Calculated properties

At the r²SCAN+SOC level, Au₈Mg₃ in C2/m, No. 12 (remark: doubtful: it includes the strain energy of another functional's geometry) shows a formation energy per atom of -0.43 eV per atom.
According to r²SCAN+D3(BJ), P₄SeO₇ in P1̄, No. 2 (remark: doubtful: it includes the strain energy of another functional's geometry) has a formation energy per atom of -1.70 eV per atom.
According to DFT-PBEsol, ZrRuCoAl in F4̄3m, No. 216 has a formation energy per atom of -0.62 eV per atom.
According to WC, LiAg₂SbCl₆ in R3, No. 146 has a formation energy per atom of -1.04 eV per atom.
At the RPA@r²SCAN level, KBaBi in F4̄3m, No. 216 shows a formation energy per atom of -0.83 eV per atom.
According to MACE-MPA-0 (machine-learned potential), Ta₅Cr₂ in C2/m, No. 12 has a formation energy per atom of 0.00 eV per atom.
At the TM level, In₃Ga₂AsSb₄ in Imm2, No. 44 (remark: doubtful: it includes the strain energy of another functional's geometry) shows a formation energy per atom of -0.05 eV per atom.
According to rSCAN, Ba₄Bi₂O in I4mm, No. 107 (remark: doubtful: it includes the strain energy of another functional's geometry) has a formation energy per atom of -1.65 eV per atom.